We ran TPSS on In₄AlGaP₃As₃ (No. 8) and found that its ΔHf is -0.26 eV/atom. When a 2D sheet of HfSn₃S₈ (No. 164) (layer count 1) is calculated with r2SCAN+D3(BJ), the cleavage energy is 0.29 J/m². When a phosphorus dopant on a selenium site (next to 4 Hg) in Hg₃Zn₃S₄Se₂ (No. 156) (1 out of 6) is calculated with GGA-PBEsol, the cell length a is 3.990 Å, the lattice parameter c is 20.01 Å, the mean dopant-site bond length (CN = 4) is 2.424 Å and the relative change in mean atomic volume is -1.210 %. When PbCdS₂ (11-20) (No. 166) (d_slab = 6.0 Å) is calculated with PBE+D3, the surface energy is 0.70 J/m².